{"formula": "Zn2Al2O5", "sg": "P63/mmc, No. 194", "xc": "r2SCAN meta-GGA", "formation energy [eV per atom]": -2.4}
{"formula": "BaSrHf2N4", "sg": "P4/nmm, No. 129", "xc": "r2SCAN meta-GGA", "formation energy [eV per atom]": -1.6}
{"formula": "Bi2FeMoO7", "sg": "Cc", "xc": "r2SCAN+rVV10", "formation energy [eV per atom]": -1.7}
{"formula": "Hg5GaP2O", "sg": "P-1, No. 2", "xc": "r2SCAN+rVV10", "formation energy [eV per atom]": -0.4}
{"formula": "CuAuGe", "sg": "Cmcm, No. 63", "xc": "r2SCAN meta-GGA", "formation energy [eV per atom]": 0.1}
{"formula": "MoOCl3", "sg": "P-421m", "xc": "HSE06 hybrid DFT", "formation energy [eV per atom]": -1.3, "measured": "MoOCl3 (phase not stated): formation enthalpy = -623.08 kJ/mol"}
{"formula": "ZrW", "sg": "R-3m", "xc": "r2SCAN meta-GGA", "formation energy [eV per atom]": -0.1}
{"formula": "In2WO3", "sg": "Cmcm, No. 63", "case": "spin polarization neglected", "xc": "r2SCAN meta-GGA", "formation energy [eV per atom]": -1.5}